Simulation summary

At the vdW-DF level, Cu substituting for Te in Te (space group P3121) (1 in 27) (remark: doubtful: it includes the strain energy of another functional's geometry) shows a substitution energy of 1.08 eV.
According to DFT-LDA, Sc2BiO (space group No. 129) has a density of states within about 0.2 eV of the Fermi level of 0.465 states/eV per atom.
According to DFT-LDA, a (100)-oriented Ag2CuIn4 surface (space group No. 12) (11.9 Å slab) (remark: doubtful: it includes the strain energy of another functional's geometry) has a surface energy of 0.99 J/m².
At the r2SCAN meta-GGA level, the (110) surface of Hf5ZrCo4 (space group P4/mmm) (6.7 Å film) shows a work function of 4.01 eV.